Calculated properties

crystal & symmetry & system & functional & result & expt. \\
\hline
MgCd3O4 & P-43m & +1.5% uniaxial strain along [110], other dimensions held & HLE16 & calculated E_g^dir 2.158 eV & - \\
GaAlN2 & R3m & +1% uniaxial strain along [11-20], other dimensions held & DFT-r2SCAN & calculated E_g^dir 3.104 eV & - \\
Ca2HgO3 & R-3m & - & DFT-PBEsol & calculated E_g^dir 2.622 eV & - \\
α-PbO2-type GeO2 & Pbcn & -0.75% biaxial strain in the (001) plane & TASK & calculated E_g^dir 3.615 eV & unstrained GeO2 (rutile, P42/mnm): band gap 4.68 eV \\
tetragonal Y₂MgSiO₆ & I4/m & - & DSH & calculated E_g^dir 6.631 eV & - \\
trigonal Sr₄B₂O₆BrCl & P3m1 & with the lattice vectors of Ba₄B₂O₆BrCl & DD-r2SCANH & calculated E_g^dir 6.499 eV & - \\
monoclinic Sc₂ZnSeS₃ & Cm & - & HISS & calculated E_g^dir 3.590 eV & - \\
tetragonal Bi₂LuO₄Cl & P4/mmm & - & PBEsol+SOC & calculated E_g^dir 1.345 eV & - \\
foordite (Nb₂SnO₆) & - & - & DFT-HSE06 & calculated E_g^dir 2.652 eV & - \\
orthorhombic Ga₂BaTe₄ & Cccm & with the lattice vectors of SrGa₂Te₄ & DD-PBE0 & calculated E_g^dir 1.291 eV & - \\
rhombohedral HgMg₄STe₄ & R3m & - & DFT (LDA) & calculated E_g^dir 0.665 eV & - \\
CdZn3S3Te & P3m1 & - & GW (G0W0 from HSE06) & calculated E_g^dir 1.597 eV & - \\
Ra4BiP3H4 & R3m & - & DFT-HSE06 & calculated E_g^dir 1.269 eV; directional harmonic mean hole mass ⟨1/m_h*⟩⁻¹ 0.279 m0 & - \\
rhombohedral TiBaO₃ & - & +1.5% strain along [112̄0], no Poisson relaxation & GLLB-SC & calculated E_g^dir 4.665 eV & unstrained TiBaO3 (tetragonal, P4mm): smallest direct gap 3.13 eV (single crystal, 298 K, from k^2 extrapolation, optical absorption edge) \\
TiSi3C4 & Amm2 & +2.25% uniaxial strain along [010] & DFT-HSE06 & calculated E_g^dir 2.475 eV & - \\
trigonal InSc₂Y₃N₆ & P3m1 & - & revPBE0 & calculated E_g^dir 2.737 eV & - \\